We ran DFT-r2SCAN on NaCdPO4 (Pnma) and found that its distance to the next valence band is 0.00 eV.

We ran DFT-r2SCAN on monoclinic Hg2SiF8 (C2/m) and found that its distance to the next valence band is 0.18 eV.

When LiTlHgTe2 (C2/m) is calculated with r2SCAN+rVV10, the distance to the next valence band is 0.02 eV.

We ran DFT-r2SCAN on triclinic SrSc2(SeO3)4 (P-1) and found that its distance to the next valence band is 0.23 eV.

When orthorhombic RbAg2F3 (Pmmn) is calculated with DFT-r2SCAN, the distance to the next valence band is 0.00 eV.

We ran DFT-r2SCAN on tetragonal LaCuOSe (P4/nmm) and found that its distance to the next valence band is 0.00 eV.

We ran r2SCAN+rVV10 on RbSeS2 (P1) and found that its distance to the next valence band is 0.22 eV.

We ran r2SCAN+rVV10 on CdS (I4/m) and found that its distance to the next valence band is 0.26 eV.

We ran DFT-r2SCAN on orthorhombic Na2ReH9 (Pnma) and found that its distance to the next valence band is 0.00 eV.

We ran r2SCAN+rVV10 on monoclinic RbGeBrF2 (P21/m) and found that its distance to the next valence band is 0.00 eV.

We ran r2SCAN+rVV10 on triclinic C7H5ClN2O2 (P-1) and found that its distance to the next valence band is 0.43 eV.

When monoclinic Zn2Sn3O8 (C2/m) is calculated with DFT-r2SCAN, the distance to the next valence band is 0.33 eV.

When orthorhombic Al2Se2S (Imm2) is calculated with r2SCAN+rVV10, the distance to the next valence band is 0.68 eV.

We ran r2SCAN+rVV10 on C13H11BrF3NO4 (P-1) and found that its distance to the next valence band is 0.15 eV.

When rhombohedral CsPaAs2 (R-3m) is calculated with r2SCAN+rVV10, the distance to the next valence band is 0.18 eV.

We ran r2SCAN+rVV10 on monoclinic K2Cu2GeBr6 (C2/m) and found that its distance to the next valence band is 0.16 eV.

When SrCa5Se6 (C2/m) is calculated with r2SCAN+rVV10, the distance to the next valence band is 0.00 eV.

We ran r2SCAN+rVV10 on monoclinic KLiYCl5 (C2/c) and found that its distance to the next valence band is 0.00 eV.

We ran DFT-r2SCAN on orthorhombic YAgS2 (Imma) and found that its distance to the next valence band is 0.00 eV.

When GaSnF5 (Immm) is calculated with DFT-r2SCAN, the distance to the next valence band is 2.55 eV.

We ran DFT-r2SCAN on tetragonal Sr11Ge4N6 (P4/nbm) and found that its distance to the next valence band is 0.00 eV.

We ran DFT-r2SCAN on Rb2H2Cl3F (Fmm2) and found that its distance to the next valence band is 0.31 eV.

We ran DFT-r2SCAN on RbLiSeO3·2H2O (P1) and found that its distance to the next valence band is 0.52 eV.

When C7H9BO3 (P21/c) is calculated with r2SCAN+rVV10, the distance to the next valence band is 0.00 eV.

We ran DFT-r2SCAN on AuGaO2 (P63/mmc) and found that its distance to the next valence band is 0.03 eV.

We ran DFT-r2SCAN on CaAl2SiO6 (P2/c) and found that its distance to the next valence band is 0.04 eV.

When triclinic TlHg2InF8 (P-1) is calculated with DFT-r2SCAN, the distance to the next valence band is 1.21 eV.

We ran DFT-r2SCAN on orthorhombic PdIr2S4 (Pnma) and found that its distance to the next valence band is 0.00 eV.

We ran r2SCAN+rVV10 on orthorhombic Rb5H4Cl (Immm) and found that its distance to the next valence band is 0.07 eV.

We ran r2SCAN+rVV10 on monoclinic C4H3N3O4 (P21/c) and found that its distance to the next valence band is 0.00 eV.

When monoclinic C10H12N8S2Zn (C2/c) is calculated with r2SCAN+rVV10, the distance to the next valence band is 0.00 eV.

When rhombohedral KBa3TaO6 (R-3c) is calculated with DFT-r2SCAN, the distance to the next valence band is 0.00 eV.